## Si30B8O72 glass (a borosilicate with cation ratio B:Si = 4:15), reaction Si-O + HCl → Si-Cl + H-O of one molecule with one Si-O bond, at one 1.62 Å bond picked for a low transition state, with the attacked Si bonded to 4 O, and the leaving O to 1 B and 1 Si at an angle of 136° to the bond, with the molecule beside it, before it reacts
r2SCAN+rVV10 results
remark: the glass is a bond-switching model
distance between the attacked Si and the leaving O: 1.63 Å
distance between the attacked Si and the Cl of the molecule: 3.50 Å
Cl(molecule)–H(transferred) distance: 1.29 Å
O···H distance (leaving atom to transferred atom): 1.95 Å